When KGaGeO4 (space group C2) is calculated with r2SCAN meta-GGA, the total energy minus that of the I-4 configuration in which 100% of pairs are unlike is 27.94 meV atom⁻¹.
When CsRbOsO4 (space group C2) is calculated with B1WC (remark: doubtful: it includes the strain energy of another functional's geometry), the total energy minus that of the I-4 configuration in which 100% of pairs are unlike is -0.218 meV atom⁻¹.